NbAu intermetallic [Cmme] / GGA-PBEsol / bulk modulus 185 GPa
IrNi7GeSi7 [Pm] / r2SCAN+rVV10 / density of states within about 0.4 eV of the Fermi level 0.263 states/eV per atom
CaMnFeGe2 [I-4m2], (100) surface, 3.9 Å film / PET-OMat-S (machine-learned potential) / surface energy 1.2 J/m2
Sn$_{3}$GeRuP$_{4}$ [P1] / PET-OMat-S (machine-learned potential) / formation energy -0.1 eV/atom
K5NaP2 [P3m1] / SevenNet-0 (machine-learned potential) (remark: doubtful: the cell and its end members may not have kept one structure) / energy of mixing from Na3P and K3P in the P63/mmc structure 20.59 meV/atom
CaCu3SiGe3O12 [R-3] / r²SCAN / shear modulus (Hill average) 149.4 GPa / Young's modulus (Hill average) 372.2 GPa / largest spin moment on one atom 0.685 μB / energy of mixing from CaCu3Ge4O12 and CaCu3Si4O12 in the Im-3 structure 5.867 meV/atom / Poisson's ratio (Hill average) 0.246 / longitudinal speed of sound in a polycrystal 8.540 km/s
rock salt InN [Fm-3m], substitutional vanadium impurity at the In site, on 1 of 16 sublattice sites / r²SCAN / net spin moment of the cell 1.984 μB / largest spin moment on one atom 1.831 μB
6R-TaSe$_{2}$, substitutional Sr impurity at the Ta site ($\mathrm{Sr_{Ta}}$) (site 1 of 2), on 1 of 8 sublattice sites / r2SCAN+D3(BJ) / density of states within about 0.4 eV of the Fermi level 0.438 states/eV per atom
CdAl4Sb3AsSe [Pm] / B1WC / computed band gap 1.3 eV
enargite-type Cu$_{3}$PSe$_{4}$, substitutional Mn impurity at the Cu site ($\mathrm{Mn_{Cu}}$) (site 2 of 2), on 1 of 12 sublattice sites / r²SCAN / net spin moment of the cell 4.001 μB / largest spin moment on one atom 4.146 μB
lanthanum tin selenide La$_{4}$SnSe$_{3}$ [I4/mmm], (100) slab, film 9.2 angstroms in thickness / HSE (remark: doubtful) / density of states within about 0.2 eV of the Fermi level 0.265 states/eV per atom
hafnium cobalt silicide Hf$_{2}$Co$_{3}$Si$_{4}$ [P2$_{1}$/c], (001) slab, film 7.2 angstroms in thickness / r²SCAN / mean distance to the nearest neighbour 2.337 Å / distance between the film's outermost nuclei 6.527 Å / shortest distance between two atoms 2.215 Å